{"formula": "borophosphosilicate glass with three B and two P to 14 Si (modelled as Si28B6P4O75)", "case": "reaction B-O + HF → B-F + H-O of one molecule with one B-O bond, at one 1.37 Å bond picked for a low transition state, with the attacked B bonded to 3 O, and the leaving O to 1 B and 1 Si at an angle of 127° to the bond", "xc": "r²SCAN on r²SCAN+rVV10 geometries", "remark": "the same calculation in r2SCAN+rVV10 missed its lab check on reaction energies; the glass is a bond-switching model", "reaction energy (from the free gas and the empty glass, negative if favourable) [eV]": -0.47}
{"formula": "SiO₂(101) (α-cristobalite, single SiOH: 4.9 nm⁻²)", "case": "C atom (bonded to H, 2 C and Y; one of 15 alike) of intact adsorbed YCp3, adsorption density 0.61 nm⁻²", "xc": "PBEsol ΔSCF on r²SCAN+rVV10 geometries", "remark": "not checked against measurements", "core-level C 1s binding-energy shift (relative to C bonded to H, 2 C and Y in gaseous YCp3) [eV]": -0.54}